- popovite (Cu₅O₂(AsO₄)₂): r2SCAN+U percentage of the positive CTE contribution offset by negative-Grüneisen modes at 300 K (r2SCAN+U) 0.00 %, average linear thermal expansion coefficient at 300 K from r2SCAN+U in the full quasi-harmonic approximation 11.2 ppm/°C, Young's modulus × (r2SCAN+U average linear CTE at 300 K)² 12.7 J/(m³ K²)
- Ba₂NiUO₆ (Fm-3m): r2SCAN+U percentage of the positive CTE contribution offset by negative-Grüneisen modes at 300 K (r2SCAN+U) 0.00 %, average linear thermal expansion coefficient at 300 K from r2SCAN+U in the full quasi-harmonic approximation 11.8 ppm/°C
- NiAsO₃ (P1): r2SCAN+U percentage of the positive CTE contribution offset by negative-Grüneisen modes at 300 K (r2SCAN+U) 1 %, average linear thermal expansion coefficient at 300 K from r2SCAN+U in the full quasi-harmonic approximation 8.2 ppm/°C, Young's modulus × (r2SCAN+U average linear CTE at 300 K)² 7.8 J/(m³ K²)
- CaCu₃O₄ (Pm-3n): r2SCAN+U percentage of the positive CTE contribution offset by negative-Grüneisen modes at 300 K (r2SCAN+U) 0.00 %, average linear thermal expansion coefficient at 300 K from r2SCAN+U in the full quasi-harmonic approximation 8.9 ppm/°C, strength of the thermoelastic relaxation at 300 K from r2SCAN with a Hubbard U correction 10.38 parts per thousand